Simulation summary

Within optB86b-vdW, cubic perovskite FeRbF3 (remark: not the ground state) is found to have a magnetic moment of 0.00 Bohr magnetons per atom. Measurements on FeRbF3 (phase not stated) find a saturation moment per atom of 0.103 μB (1.46 K, weak spontaneous moment). MnBaSb2 (I4/mmm) (biaxially strained by +3% in the (001) plane, cell otherwise fixed) was studied in PBEsol, where its magnetic moment equals 0.00 Bohr magnetons per atom.